{"compound": "ordered Ga0.875Al0.125As", "space_group": "F-43m", "system": "substitutional Au on the Al site, alloy with ordered site occupancies", "method": "HSE06", "remark": "this charge state isn't settled", "shortest Au–As separation, defect charge +1 [angstrom]": 2.46, "Au displacement from the ideal lattice site, charge state +1 [angstrom]": 0.06}